Calculated properties

Crystal; Symmetry; Theory; Surface energy σ [J/m^2]
monoclinic Er₂O₂Te (100) surface; C2/c, #15; DFT-r2SCAN; 0.72